First-principles data

Calculations on the first intermediate in the aqueous cleavage of the Si-H bond of Si(OSiH3)2(SiH3)-H (a cluster model of silicon's native oxide) by OH⁻ with N(CH3)4⁺ (3 further explicit waters, etchant at 1 mol/L, its parts already together, associative path; at this point: adduct) with ωB97M-V/SMD//B3LYP-D4 yield a Si-H WBO (bond to leaving group) of 0.82, an IAO partial charge of the central Si of 1.21 e and an IAO charge on the leaving H of -0.23 e.
Calculations on the second intermediate in the aqueous cleavage of the Si-H bond of Si(SiH3)2F-H (a cluster model of silicon) by water (helped by H3PO4) (3 further explicit waters, etchant at 1 mol/L, associative path; at this point: adduct) with ωB97M-V/SMD//B3LYP-D4 yield a Si-H WBO (bond to leaving group) of 0.91, an IAO partial charge of the central Si of 0.74 e, an IAO charge on the leaving H of -0.16 e and a Wiberg bond index (WBI) for the new Si-O bond of 0.34.
Calculations on the first transition state in the aqueous cleavage of the Si-H bond of SiH2(SiH3)-H (a cluster model of silicon) by water (helped by NH3) (3 further explicit waters, etchant at 1 mol/L, associative path; at this point: Si-O forms and H transfer) with ωB97M-V/SMD//B3LYP-D4 yield a Si-H WBO (bond to leaving group) of 0.94, an IAO partial charge of the central Si of 0.45 e, an IAO charge on the leaving H of -0.16 e and a Wiberg index of the developing Si···O bond of 0.19.
With ωB97M-V/SMD//B3LYP-D4, we obtain for the first transition state in the aqueous cleavage of the Si-H bond of SiH(SiH3)F-H (a cluster model of silicon) by water (3 further explicit waters, in pure water, associative path; at this point: Si-O forms and 2 H transfers) a Si-H WBO (bond to leaving group) of 0.90, an IAO partial charge of the central Si of 0.93 e, an IAO charge on the leaving H of -0.20 e and a Wiberg index of the developing Si···O bond of 0.43.
With ωB97M-V/SMD//B3LYP-D4, we obtain for the first transition state in the aqueous cleavage of the Si-H bond of SiH(NH2)2-H (a cluster model of hydrogen-rich nitride or polysilazane) by OH⁻ (3 further explicit waters, etchant at 1 mol/L, associative path; at this point: Si-O forms and H transfer) a Si-H WBO (bond to leaving group) of 0.85, an IAO partial charge of the central Si of 1.23 e, an IAO charge on the leaving H of -0.23 e and a Wiberg index of the developing Si···O bond of 0.21.
With ωB97M-V/SMD//B3LYP-D4, we obtain for the first transition state in the aqueous oxidation of the Si-H bond of SiH(SiH3)F-H (a cluster model of silicon) by H2O2 (3 further explicit waters, etchant at 1 mol/L, multistep oxidation; at this point: Si-O forms and H transfer) a Si-H WBO (bond to leaving group) of 0.89, an IAO partial charge of the central Si of 0.92 e, an IAO charge on the leaving H of -0.19 e and a Wiberg index of the developing Si···O bond of 0.36.
With ωB97M-V/SMD//B3LYP-D4, we obtain for the first intermediate in the aqueous oxidation of the Si-H bond of Si(SiH3)(SnH3)(OH)-H (a cluster model of SiGeSn) by peracetic acid (3 further explicit waters, etchant at 1 mol/L, multistep oxidation; at this point: adduct) a Si-H WBO (bond to leaving group) of 0.86, an IAO partial charge of the central Si of 0.93 e and an IAO charge on the leaving H of -0.18 e.
With ωB97M-V/SMD//B3LYP-D4, we obtain for the intermediate in the aqueous oxidation of the Si-H bond of SiH(SiH3)2-H (a cluster model of silicon) by H2O2 (1 further explicit water, etchant at 1 mol/L, multistep oxidation; at this point: adduct) a Si-H WBO (bond to leaving group) of 0.90, an IAO partial charge of the central Si of 0.34 e, an IAO charge on the leaving H of -0.15 e and a Wiberg bond index (WBI) for the new Si-O bond of 0.26.